Computed values

Q: What does r2SCAN with HSE06 band edges give for substitutional Pb on the Y site in bixbyite yttrium(III) oxide (on the 8a site with 6 O neighbours at a mean 2.28 Å) (remark: spin-orbit coupling matters here, and is left out; a charge may not be stable; the carriers may be the host's own; the host's gap may be too narrow; this method missed its lab check)?
A: The transition level above valence band (-1/-2) is 5.36 eV, the transition level below conduction band (-1/-2) is 0.29 eV, the transition level above valence band (-2/-3) is 5.58 eV and the transition level below conduction band (-2/-3) is 0.07 eV.

Q: What does r²SCAN give for F on O's site next to a vacancy of N in Si2N2O in Cmc21 (in its lowest form at each charge) (remark: not checked against measurements)?
A: The transition level above valence band (-1/-2) is 4.30 eV, the pressure coefficient of the transition level's height above the valence band (-1/-2) is 32 meV/GPa and the pressure coefficient of the transition level's depth below the conduction band (-1/-2) is 35 meV/GPa.

Q: What does HSE06 give for substitutional Re on the Si site in β-trisilicon tetranitride in P6₃/m (remark: spin-orbit coupling matters here, and is left out; less sure for a partly filled d or f shell; a charge may not be stable; an unsure finite-size correction; the carriers may be the host's own; the host's gap may be too narrow)?
A: The transition level above valence band (-4/-5) is 5.76 eV and the transition level below conduction band (-4/-5) is 0.01 eV.

Q: What does HSE06 give for N on O's site next to N on O's site in beta-Ga2O3 in C2/m (in its lowest form at each charge) (remark: the pair may not be bound; its two charges lie on unlike sites or axes; not checked against measurements)?
A: The transition level above valence band (0/-2) is 3.66 eV, the pressure coefficient of the transition level's height above the valence band (0/-2) is 17 meV/GPa and the pressure coefficient of the transition level's depth below the conduction band (0/-2) is 29 meV/GPa.

Task: estimate the DD-RSH-CAM result for Ni on Zr's site in ZrO2 in P42/nmc (remark: less sure for a partly filled d or f shell; an unsure finite-size correction; this method missed its lab check).
Answer: transition level above valence band (+6/+5) 1.03 eV and transition level below conduction band (+6/+5) 5.63 eV

Q: What does dielectric-dependent range-separated hybrid r2SCAN give for the Si adatom defect in free-standing monolayer h-BN (remark: such values missed their lab check)?
A: The transition level above valence band (+1/0) is 2.44 eV, the transition level relative to the vacuum level (+1/0) is -5.41 eV, the transition level above valence band (0/-1) is 6.09 eV and the transition level relative to the vacuum level (0/-1) is -1.75 eV.

Task: estimate the dielectric-dependent range-separated hybrid r2SCAN result for free-standing 2H-WS₂ monolayer with Cu at the W site (remark: such values missed their lab check).
Answer: transition level above valence band (+1/0) 0.68 eV, transition level below conduction band (+1/0) 2.25 eV, transition level relative to the vacuum level (+1/0) -5.76 eV, transition level above valence band (0/-1) 1.65 eV, transition level below conduction band (0/-1) 1.28 eV and transition level relative to the vacuum level (0/-1) -4.78 eV

Task: estimate the DD-r2SCAN result for substitutional N on the O site adjacent to substitutional F on the O site in monoclinic ordered Hf₀.₅Zr₀.₅O₂ in Pc (an ordered alloy, in its lowest form at each charge) (remark: its two charges lie on unlike sites or axes; not checked against measurements).
Answer: transition level above valence band (+2/0) 2.03 eV, pressure coefficient of the transition level's height above the valence band (+2/0) -10 meV/GPa and pressure coefficient of the transition level's depth below the conduction band (+2/0) 23 meV/GPa

Q: What does HSE06 give for a H interstitial defect in diamond-cubic germanium (net spin 0 μB at charge +1 and 1 μB at charge 0) (remark: one charge is never the lowest (negative U))?
A: The transition level above valence band (+1/0) is 0.70 eV and the transition level below conduction band (+1/0) is 0.10 eV.

Q: What does r2SCAN with HSE06 band edges + a hydrogenic model with r2SCAN's band mass give for substitutional Ga on the Zn site in wurtzite zinc(II) oxide (remark: the host's gap may be too narrow; this method missed its lab check)?
A: The transition level above valence band (+1/0) is 2.51 eV and the transition level below conduction band (+1/0) is 0.03 eV.
As measured, ZnO (wurtzite, P63mc) has a defect level below the conduction band of 0.0546 eV (for Ga, 4.2 K, shallow donor, Zn site) and a defect level below the conduction band of 0.06 eV (for Ga, donor).

Task: estimate the r²SCAN result for a substitutional Zn atom adjacent to a substitutional C atom in diamond cubic elemental silicon in Fd3̄m (net spin 1 μB at charge -1 and 0 μB at charge -2) (remark: this method missed its lab check).
Answer: transition level above valence band (-1/-2) 0.48 eV and transition level below conduction band (-1/-2) 0.30 eV

Q: What does r²SCAN give for Ni on Si's site in 4H-SiC in P63mc (on the hexagonal site of Si, net spin 1 μB at charge +1 and 2 μB at charge 0) (remark: this method missed its lab check)?
A: The transition level above valence band (+1/0) is 0.32 eV and the transition level below conduction band (+1/0) is 2.29 eV.

Task: estimate the HSE06 result for a Ti interstitial defect in rhombohedral perovskite lanthanum aluminum oxide (remark: a lower state may be missing; the guest may have taken a host atom's site; less sure for a partly filled d or f shell; r2SCAN misplaces the host's 4f levels; the host's gap may be too narrow; this method missed its lab check).
Answer: transition level above valence band (+4/+2) 3.16 eV and transition level below conduction band (+4/+2) 2.26 eV

Q: What does r2SCAN with HSE06 band edges + a hydrogenic model with r2SCAN's band mass give for a Mg interstitial defect in hexagonal gallium(III) nitride (remark: a lower state may be missing; the host's gap may be too narrow)?
A: The transition level above valence band (+2/+1) is 3.10 eV, the transition level below conduction band (+2/+1) is 0.11 eV, the transition level above valence band (+1/0) is 3.19 eV and the transition level below conduction band (+1/0) is 0.03 eV.

Q: What does HSE06 give for substitutional Pt on the Si site in zinc blende Si₀.₅Ge₀.₅ in F4̄3m (an ordered alloy, in its lowest form at each charge) (remark: the same atoms are lower as another defect; the spin is unsure; not checked against measurements)?
A: The transition level above valence band (+1/0) is 0.26 eV, the pressure coefficient of the transition level's height above the valence band (+1/0) is -5 meV/GPa and the pressure coefficient of the transition level's depth below the conduction band (+1/0) is -12 meV/GPa.

Task: estimate the G0W0@r2SCAN + r2SCAN relaxation energies result for substitutional Pd on the La site in A-type lanthanum(III) oxide (remark: less sure for a partly filled d or f shell; r2SCAN misplaces the host's 4f levels; a charge may not be stable; the host's gap may be too narrow; not converged with the cell's size; not checked against measurements).
Answer: transition level above valence band (+3/+2) 0.69 eV

Q: What does G0W0@r2SCAN + r2SCAN relaxation energies give for a Ru interstitial defect in alpha-quartz germanium oxide in P3₁21 (remark: a lower state may be missing; less sure for a partly filled d or f shell; an unsure finite-size correction; the host's gap may be too narrow; not converged with the cell's size; not checked against measurements)?
A: The transition level above valence band (+3/+2) is 2.95 eV and the transition level above valence band (+2/+1) is 4.11 eV.

Q: What does r2SCAN+rVV10 on r2SCAN geometries give for an extra germanium atom in fluorosilicate glass (SiOF) with F content of 7% (mean over cells' lowest sites) (remark: not checked against measurements; the glass is a bond-switching model)?
A: The transition level above valence band (+2/+1) is 2.02 eV and the transition level above valence band (+1/0) is 3.30 eV.

Q: What does r²SCAN give for substitutional N on the O site adjacent to substitutional F on the O site in cubic magnesia in Fm3̄m (in its lowest form at each charge) (remark: not checked against measurements)?
A: The transition level above valence band (+1/0) is 1.31 eV, the pressure coefficient of the transition level's height above the valence band (+1/0) is 1 meV/GPa and the pressure coefficient of the transition level's depth below the conduction band (+1/0) is 60 meV/GPa.

Task: estimate the HSE06 (relaxed in HSE06) result for interstitial O in amorphous InGaZnO4 of low density (5.24 g/cm³) (at a site where it rests at charge 0 as a peroxide ion, with O bonded to Ga at 1.93 Å, Zn at 2.25 Å, In at 2.48 Å, and O bonded to Zn at 2.11 Å, In at 2.15 Å, Zn at 2.38 Å) (remark: a learned potential made the glass; not checked against measurements, and a related check on crystals missed; one site in one model).
Answer: transition level above valence band (0/-2) 1.54 eV

Q: What does HSE06 give for a substitutional nitrogen impurity (N_O) in an amorphous oxide of Ga and Zn in the atomic ratio 5:1 (at an O site originally bonded to Ga at 1.81 Å, Ga at 1.84 Å, Zn at 2.08 Å) (remark: a learned potential made the glass; not checked against measurements, and a related check on crystals missed; one site in one model)?
A: The transition level above valence band (+1/-1) is 1.73 eV.

Q: What does DD-r2SCAN give for an O vacancy adjacent to substitutional As on the Si site in low quartz (silicon dioxide) (net spin 0 μB at charge +1 and 1 μB at charge 0, in a metastable form at charge 0)?
A: The transition level above valence band (+1/0) is 6.79 eV and the transition level below conduction band (+1/0) is 3.79 eV.

Q: What does rev-vdW-DF2 give for a double S vacancy on adjacent sites of the same plane in free-standing monolayer 1T-PtS₂ (remark: an unsure charge correction; such values missed their lab check)?
A: The transition level above valence band (+2/+1) is -0.65 eV, the transition level below conduction band (+2/+1) is 2.41 eV and the transition level relative to the vacuum level (+2/+1) is -7.21 eV.

Q: What does G0W0@r2SCAN + r2SCAN relaxation energies give for B on Sc's site in cubic Sc2O3 in Ia-3 (on the 24d site with 6 O neighbours at a mean 2.12 Å) (remark: the carriers may be the host's own; a charge may not be stable; the host's gap may be too narrow; the carriers probably lie mostly on the host's atoms; not converged with the cell's size; not checked against measurements)?
A: The transition level above valence band (+4/+3) is 0.99 eV.

Task: estimate the DD-RSH-CAM result for substitutional Cu on the Al site in magnesium aluminum oxide spinel in Fd3̄m (remark: less sure for a partly filled d or f shell; the carriers may be the host's own; a charge may not be stable; the host's gap may be too wide; this method missed its lab check).
Answer: transition level above valence band (+2/+1) 0.69 eV and transition level below conduction band (+2/+1) 8.54 eV

Task: estimate the HSE06 result for a Cr interstitial defect in monoclinic ordered Sc₀.₁₂₅Al₀.₈₇₅N in Cm (an ordered alloy) (remark: a lower state may be missing; less sure for a partly filled d or f shell; the host's gap may be too narrow; this method missed its lab check).
Answer: transition level above valence band (+3/+2) 2.33 eV, transition level below conduction band (+3/+2) 3.05 eV, transition level above valence band (+2/+1) 3.27 eV, transition level below conduction band (+2/+1) 2.11 eV, transition level above valence band (+1/0) 4.34 eV and transition level below conduction band (+1/0) 1.04 eV

Task: estimate the DD-RSH-CAM result for substitutional S on the F site in fluorite calcium difluoride (remark: the host's gap may be too wide; this method missed its lab check).
Answer: transition level above valence band (+3/+1) 5.32 eV, transition level below conduction band (+3/+1) 8.02 eV, transition level above valence band (+1/0) 6.58 eV, transition level below conduction band (+1/0) 6.76 eV, transition level above valence band (0/-1) 7.58 eV and transition level below conduction band (0/-1) 5.76 eV

Q: What does HSE06 give for a C interstitial defect in m-hafnium dioxide (net spin 1 μB at charge -3 and 0 μB at charge -4, in a metastable form at charge -3) (remark: one charge is never the lowest (negative U); the same atoms are lower as another defect)?
A: The transition level above valence band (-3/-4) is 3.88 eV and the transition level below conduction band (-3/-4) is 1.84 eV.

Q: What does HSE06 give for vacant Ga site in freestanding monolayer GaS (remark: one charge is never the lowest in HSE06 (negative U); such values missed their lab check)?
A: The transition level above valence band (+1/0) is 1.05 eV, the transition level below conduction band (+1/0) is 2.19 eV, the transition level relative to the vacuum level (+1/0) is -5.73 eV, the transition level above valence band (0/-1) is 0.92 eV, the transition level below conduction band (0/-1) is 2.32 eV and the transition level relative to the vacuum level (0/-1) is -5.86 eV.

Task: estimate the r²SCAN result for substitutional C on the N site in wurtzite aluminium nitride in P6₃mc (in its lowest form at each charge) (remark: not checked against measurements).
Answer: transition level above valence band (0/-1) 1.22 eV, pressure coefficient of the transition level's height above the valence band (0/-1) 3 meV/GPa and pressure coefficient of the transition level's depth below the conduction band (0/-1) 39 meV/GPa

Task: estimate the HSE06 result for W-site Mn paired with a neighbouring Se vacancy in free-standing ML 2H-WSe₂ (remark: such values missed their lab check).
Answer: transition level above valence band (-1/-2) 2.24 eV, transition level below conduction band (-1/-2) -0.16 eV and transition level relative to the vacuum level (-1/-2) -3.24 eV

Task: estimate the DD-PBE0 on r2SCAN geometries result for an interstitial Al impurity in hydrogenated silicon carbonitride dielectric (amorphous SiCN:H, [H] = 39 at.%) (mean over cells' lowest sites) (remark: not checked against measurements; the glass is a bond-switching model; charge or spin leaves the guest in some cells).
Answer: transition level above valence band (+1/0) 3.63 eV